DFT results

When the reaction SiH2(g) + Cl* → SiH2Cl* (insertion in a surface bond) at a surface Ge atom on Ge(111):Cl (cell cross-section 1.25 nm² parallel to the surface) is calculated with r²SCAN+rVV10 (remark: other bonds change too; the saddle covers only part of the step), the zero-point correction to the activation barrier, from the start of the path is 0.00 eV.
We ran RPBE//rev-vdW-DF2 on cleavage of fluorine from surface-bound SiCl2F, with SiCl2 and F both staying adsorbed, on tetragonal WSi2(112) terminated by silicon and found that its activation energy (Ea) relative to the adsorbed reactant state is 1.01 eV.
When interstitial As in rutile GeO2 [P42/mnm] is calculated with r²SCAN with HSE06 band edges (remark: a lower state may be missing; a further charge may be stable), the lowest thermodynamically stable charge state is 0.00 e.
We ran optB88-vdW//rev-vdW-DF2 on the bond scission HCOOH(a) → CHOH(a) + O(a) on Mo(110) with an ethylbenzene adlayer of 1.7 molecules/nm² (1.75 nm² cell, PhEt: ethylbenzene) (remark: the same calculation in rev-vdW-DF2 missed its lab check on clean surfaces' barriers; the search may have missed a lower arrangement of the layer) and found that its activation energy (Ea) relative to the adsorbed reactant state is 0.53 eV and its Ea of the reverse step, with the products adsorbed apart as the reference is 1.55 eV.